Simulation summary

Q: What does DFT (r2SCAN) give for Na3Mn2CrSe6 (space group C2/m)?
A: The avg. Bader vol. (Na) is 9.5 Å^3, the avg. Bader vol. (Mn) is 11.4 Å^3, the avg. Bader vol. (Cr) is 10.7 Å^3 and the avg. Bader vol. (Se) is 32.0 Å^3.